DFT results

Calculations on the point defect Mn_Mg in ordered Mg₀.₅Zn₀.₅O (Pmc2₁) (ordered alloy) with DFT-r2SCAN yield a manganese Bader net charge at a total defect charge of +3 of 1.99 e, a manganese Bader net charge at a total defect charge of +2 of 1.89 e, a manganese Bader net charge at a total defect charge of +1 of 1.72 e and a manganese Bader net charge at a total defect charge of 0 of 1.42 e.
Calculations on Mn on Al's site in GaAlSb2 (P-4m2) (an ordered alloy) with r2SCAN+rVV10 yield a manganese Bader net charge at a total defect charge of 0 of 0.74 e and a manganese Bader net charge at a total defect charge of -1 of 0.75 e.